Computed values

GaEt3 adsorbed on α-cristobalite SiO2(101) with 4.9 single silanols per nm², coverage 0.61 per nm², intact by HSE06-D3//r²SCAN+rVV10 (remark: the same calculation in r2SCAN+rVV10 missed its lab check) → ΔE_ads (negative means binding) -1.01 eV
W2CoB2 in Immm, (110)-oriented single crystal, current in the (110) plane at 90° to [1-11], completely diffuse boundary scattering at the surfaces by r²SCAN + a Boltzmann size-effect model (remark: not checked against measurements; its bulk resistivity comes from a calculation that missed its lab check) → electrical resistivity at T = 295 K for a square cross-section interconnect line with 5 nm width 40.8 uOhm cm, electrical resistivity at T = 295 K for a square cross-section interconnect line with 10 nm width 29.4 uOhm cm, electrical resistivity at T = 295 K for a square cross-section interconnect line with 20 nm width 23.8 uOhm cm
YNi4Si in Cmmm, geometry optimized at the r²SCAN level, axis convention c < a < b by DFT-r2SCAN → ballistic-limit conductance per cross-sectional area, current crossing the (111) plane 0.660 ×10¹⁵ S/m²
amorphous silicon oxycarbide with 9% C and no H (modelled as Si42C10O64), reaction Si-C + H2 → Si-H + H-C of one molecule with one Si-C bond, at the bond with the lowest transition state found by rev-vdW-DF2 on r²SCAN+rVV10 geometries (remark: barely checked against measurements; the glass is a bond-switching model; probably about 0.2 eV too low, to judge by coupled cluster on molecules) → activation energy relative to the molecule's lowest-energy state next to the bond 1.62 eV
C on S's site in free-standing monolayer GeS (puckered) by rev-vdW-DF2 (remark: a lower bound, as the guest's own compounds aren't counted; not checked against measurements) → ΔHf of the neutral defect, Ge-rich, C referenced to graphite 3.63 eV, ΔHf of the neutral defect, S-rich, C referenced to graphite 4.09 eV
wurtzite ZnO in P63mc, Zn-site Ge, μi = μi(pure element) for every species by rev-vdW-DF2 with HSE06 band edges (remark: not checked against measurements) → energy of defect formation with the Fermi level at the gap centre -1.12 eV, most stable charge state with the Fermi level at midgap 2 e
amorphous 3:1:1 indium-gallium-zinc oxide, O atom (of a hydroxyl; neighbours In at 2.24 Å (which has 5 O), In at 2.33 Å (6 O), In at 2.37 Å (6 O), Zn at 2.49 Å (5 O); H at 0.972 Å; 0.97 Å from the defect) at interstitial H (charge +1; as a hydroxyl; nearest metals Zn at 2.5 Å, In at 2.7 Å, Zn at 2.7 Å, In at 2.8 Å and Zn at 2.8 Å) by LAK with a full core hole on r²SCAN geometries (remark: such values missed their lab check; a learned potential made the glass) → O K-edge XAS onset shift vs. the same atom in the defect-free structure 2.23 eV, O K-edge XAS centroid shift vs. the same atom in the defect-free structure 1.18 eV
one N atom replacing one O atom in amorphous In-Ga-Zn oxide (In:Ga:Zn atomic ratio 3:2:1), on a threefold O site with Ga (1.85, 1.88 Å) and In (2.20 Å) neighbors in the defect-free host, Fermi energy at the conduction band edge, with respect to ½N2 and ½O2 by HSE06 (relaxed in HSE06) (remark: a learned potential made the glass; not checked against measurements, and a related check on crystals missed; one site in one model) → formation energy in charge state +1 5.41 eV, formation energy in charge state 0 4.54 eV, formation energy in charge state -1 4.09 eV
m-ZrO2, O-site Cl, Wyckoff 4e, neighbour shell 3 × Zr + 1 × O, d_avg = 2.21 Å by DFT-HSE06 (remark: this charge state isn't settled) → minimum Cl–Zr interatomic distance in charge state +1 2.43 Å, Cl off-site displacement, q = +1 0.68 Å, minimum Cl–Zr interatomic distance in charge state -1 2.40 Å, Cl off-site displacement, q = -1 1.05 Å
gaseous MoF4(OH), name: tetrafluoro(hydroxo)molybdenum by ωB97X-D3(BJ) → ∠(F–Mo–O)_max 114 deg
amorphous 1:3:2 indium-gallium-zinc oxide, O atom (bonded to 1 In, 1 Ga and 2 Zn; 2.37 Å from the defect) at an O vacancy holding two H (charge +2; as one H on metal and a hydroxyl; the missing O was bonded to 1 In, 1 Ga and 2 Zn; nearest metals Ga at 1.7 Å, Zn at 2.1 Å, Zn at 2.3 Å, In at 2.8 Å and Ga at 3.5 Å) by DFT-r2SCAN (remark: such values missed their lab check; a learned potential made the glass) → ¹⁷O quadrupole coupling C_Q (eQV_zz/h) -1.68 MHz, asymmetry ηQ of the quadrupole coupling tensor 0.76
CoAl in Pm-3m, free-standing 1.8 nm thick (110) film, 9 atomic layers, 300 K, current along [001] by RPBE on rescaled PBEsol geometries (remark: not checked against measurements) → width-normalized ballistic conductance 12.5 G₀/nm, Sharvin conductance per unit cross section GSh/A 0.532 ×10¹⁵ S/m², ballistic conductance per unit area relative to bulk 1.14, σ/σ_bulk in the constant relaxation time approximation with τ = τ_bulk 0.859